Simulation summary

Q: What does r2SCAN+rVV10 give for I-42d AgGaTe2(101) on I-42d ZnSnSb2(101), fit 2?
A: The reversible work per unit area to separate the interface into two free surfaces is 0.68 J/m^2, the minimum film–substrate interatomic distance is 2.62 Å and the potential step due to the interface dipole is 0.42 eV.

Q: What does r2SCAN+rVV10 give for the TiN(001)/Li3PO4(010) interface (remark: this method failed a lab check: a work of adhesion's change between two substrates)?
A: The reversible work per unit area to separate the interface into two free surfaces is 0.63 J/m^2, the work of adhesion W_ad (at most 2γ_metal) is 0.63 J/m^2 and the Young's contact angle is 130 degrees.

Q: What does r2SCAN+rVV10 give for an In2Se3-oct/HfNI heterobilayer (remark: unreliable, as it has next to no gap)?
A: The adhesion energy is 15.15 meV/Å^2 and the d_interlayer is 3.645 Å.

Task: estimate the r2SCAN+rVV10 result for a film of CaCd2Sb2(0001) on Te3SeO8(001).
Answer: work per unit area to separate the interface into two free surfaces 0.29 J/m^2, shortest distance across the interface 2.47 Å and interfacial dipole shift 0.60 eV